Calculated properties

* double perovskite Ca2CrWO6: r²SCAN+U volume per atom 11.4 Å^3/atom
* LaMgSb2 (P4/nmm): r2SCAN meta-GGA net magnetic moment μ 0.10 μB/atom
* CuAlTeS (Cc, #9): HSE06 hybrid DFT computed band gap 2.49 eV
* NbW (Cmmm, #65): r2SCAN meta-GGA volume per atom 16.7 Å^3/atom